DFT results

Compound & Space group & Case & Method & Remark & Result & experiment \\
\hline
Zr$_{2}$AuC & Cmcm, no. 63 & (100) surface plane, 8.1 Å film & HSE & - & theoretical bandgap energy 0.00 eV & - \\
Zn$_{6}$S$_{5}$Se & C222, no. 21 & Se$_\text{i}^{0}$ defect, 24-atom cell, from the pure elements & HSE & - & formation energy 2.80 eV & - \\
LaOH & F$\bar{4}$3m, no. 216 & N$_\text{O}$ defect, 1 in 8 & mBJ & - & theoretical maximum gap around the Fermi energy 3.292 eV; theoretical energy of the lowest unoccupied state relative to the highest occupied state 0.000 eV & - \\
Cu$_{3}$Ge (tricopper germanide) & Pm$\bar{3}$m, no. 221 & (311) surface plane, 11.0 Å film & optPBE-vdW & - & workfunction 4.62 eV & Cu3Ge (ε1, orthorhombic, Pmmn): work function = 4.47 eV (film, epitaxial on c-plane sapphire, average, calibrated against HOPG, KPFM) \\
LaMnO$_{3}$ (lanthanum manganese oxide) & Pnma, no. 62 & Cd$_\text{Mn}$ defect, 1 in 8 & GGA-PBEsol & doubtful: the moment doesn't fit the electron count, so bands are partly filled on this k-mesh & total magnetic moment per cell 26.45 Bohr magnetons; maximum local spin moment 3.439 Bohr magnetons & - \\
Ca6GeO8 & Fm-3m & neutral Li interstitial, 30-atom cell, from the pure elements & AM05 & doubtful: it includes the strain energy of another functional's geometry & formation energy -0.17 eV & - \\
Mg$_{3}$LaAl$_{8}$ & P3, no. 143 & Mg$_\text{Al}^{0}$ defect (site 1 of 4), 36-atom cell, from the pure elements & HSE & doubtful: it includes the strain energy of another functional's geometry & formation energy 0.27 eV & - \\
Y2HfGa2 & P4/mbm & (100) surface, 14.5 Å film & HSE12s & - & theoretical bandgap energy 0.00 eV & - \\